Simulation summary

monoclinic (P21/c) Hf0.5Zr0.5O2 with Mg on 6.25% of the cation sites and compensating vacancies on 3.12% of the O sites, clamped to the polar phase's (111) plane at +2% biaxial strain, in its own lowest orientation, one quasi-random Hf15Zr15Mg2O62 cell | r2SCAN+rVV10 | calculated density 7.864 g/cm3 | effective polar phonon frequency ω_eff 333 cm^-1
solid-phase Ga(acac)3 (acac = acetylacetonate), molecular crystal, P21/c symmetry, primitive-cell Z = 4, hypothetical structure with the Al analogue as template | rev-vdW-DF2 | calculated density 1.515 g/cm3 | unit-cell length along the unique axis 7.422 Å
HfO2 in the polar orthorhombic Pca2_1 phase, (011) film, equibiaxial strain -2% (tensile positive) | r2SCAN+rVV10 | calculated density 10.796 g/cm3 | effective polar phonon frequency ω_eff 326 cm^-1
amorphous phase of Rh80P20, rapidly cooled from the liquid state | GGA-PBEsol (remark: a learned potential made the glass) | mass per unit volume 10.8 g/cm3
Pca2₁ HfO2 with 12.5% Sn on the cation sites, fully relaxed Hf28Sn4O64 supercell, one special quasi-random structure | r2SCAN+rVV10 | calculated density 10.166 g/cm3 | effective polar phonon frequency ω_eff 306 cm^-1
monoclinic ZrO2, space group P21/c, doped with magnesium (3.12% of cation sites) and containing 1.56% compensating oxygen vacancies, in-plane cell vectors of the polar phase's (001) plane scaled by -3% biaxial strain, own orientation of lowest energy, one special quasi-random Zr31MgO63 cell | r2SCAN+rVV10 | calculated density 5.953 g/cm3 | effective polar phonon frequency ω_eff 375 cm^-1
solid Zr(C13H19)(C7H7) (C13H19 has SMILES C=C(C)[CH-]C1=CCC2CC1C2(C)C, C7H7 has SMILES C1=CC=C[CH-]C=C1), molecular crystal, space group P212121, 4 formula units per primitive cell | rev-vdW-DF2 | calculated density 1.447 g/cm3 | min(a, b, c) 7.998 Å | median(a, b, c) 11.028 Å | longest lattice parameter 18.612 Å
C-doped tetragonal Hf0.5Zr0.5O2 (P42/nmc) with 3.12% of the cation sites substituted, fully relaxed Zr16Hf15CO64 supercell, one special quasi-random structure | r2SCAN+rVV10 (remark: the tetragonal cell is distorted, and is tetragonal only on average) | calculated density 8.004 g/cm3 | effective polar phonon frequency ω_eff 242 cm^-1